We ran r2SCAN+rVV10 on the band of the antisymmetric C-H stretch of CH3 bonded to Ga (4 modes per cell) at the reacting site after the step O-SiMe3* + GaMe3 → O-GaMe2* + SiMe4 (earlier: SiMe3(NMe2) binds at O-H and loses NMe2 as HNMe2) on Q³ α-cristobalite SiO2(101) surface (4.9 SiOH nm⁻²) (slab model with a cell area of 1.6 nm²) (remark: not checked against measurements; the product may have lower forms) and found that its absolute IR intensity A per cell (E-field perpendicular to the surface) is 13 km/mol.